Simulation summary

## Ba2CdZnO2Se2 in No. 156
r2SCAN meta-GGA results
electron effective mass: 0.24 electron masses

## K4NaHg3F12 in No. 229
r2SCAN meta-GGA results
nearest neighbours (Hg–F): 2.18 Å
nearest neighbours (Na–F): 2.26 Å
nearest neighbours (K–F): 3.14 Å

## BiSBr (bismuth sulfobromide) in No. 62
r2SCAN+rVV10 results
electron density of states mass: 1.6 m_e
effective density of conduction states at 300 K: 4.9e+19 per cm³
distance to the next conduction band: 0.23 eV
hole mass: 3.0 m_e
hole density of states mass: 9.7 m_e
effective density of valence states at 300 K: 7.6e+20 per cm³

## Li3NpSb2Se6 in No. 12, Mössbauer hyperfine parameters of 237Np
r2SCAN meta-GGA results
isomer shift against NpAl2 (Np): 23 mm/s

## Y3Ni2Ga9 in No. 71
r2SCAN meta-GGA results
shear modulus: 64.1 GPa
Young's modulus: 157 GPa
Poisson ratio: 0.22
density: 6.91 g/cm³
hydrostatic bulk modulus: 93.1 GPa
universal anisotropy index: 0.25

## PmSm4N5 in No. 79
HSE06 hybrid DFT results
remark: 4f levels left out
computed least direct gap: 0.86 eV

## FePt2Cu in No. 47
r2SCAN meta-GGA results
states at the Fermi level per eV per atom of its element (Fe 3d): 0.76
states at the Fermi level per eV per atom of its element (Pt 5d): 0.27
states at the Fermi level per eV per atom of its element (Cu 3d): 0.15

## Sr2YPt4Ge3 in P-4m2
r2SCAN meta-GGA results
width of hyperbolic range: 0.00 eV
mean interband ε2 from 800 to 2500 nm: 33